| compound | method | remark | electron barrier [eV] | hole barrier [eV] |
|---|---|---|---|---|
| I4/mmm WSi2(110)/F-43m ZnSe(110) interface | r2SCAN+rVV10 with HSE06 band edges | this method failed a lab check: a barrier's change between two metals on one substrate | 0.959 | 1.38 |